HSE06-D3(BJ)//r²SCAN+rVV10 run on amorphous SiO2 terminated by -OSi(CH₃)₃ at 2.1 nm⁻² and -OH at 2.1 nm⁻², etch step (*O)3Si(OSi(CH3)3) + HF(g) + HF(g) → (*O)2SiF(OSi(CH3)3) + *OH + HF(g) (HF breaking the Si-O back bond, with a second HF as the proton's relay), reaction site: Si, initial bonds to O: 1.60, 1.60, 1.66 and 1.66 Å, bond broken: 1.66 Å, cell area: 1.45 nm² (remark: one patch of a glass that a learned potential made; one site of one small amorphous model; the reference surface relaxed to a lower form) finished: theoretical initial thin-slab band gap including surface states = 6.56 eV, highest occupied orbital energy of the initial slab on the absolute vacuum scale = -7.63 eV, lowest unoccupied level of the slab relative to the vacuum level before reaction = -1.07 eV, theoretical thin-slab bandgap (transition state, surface states included) = 6.48 eV, theoretical electronic gap of the thin product slab (surface states included, no gas-phase products present) = 6.65 eV, position of the slab's highest occupied electronic level after the step and loss of any gaseous product (vacuum level set to zero) = -7.51 eV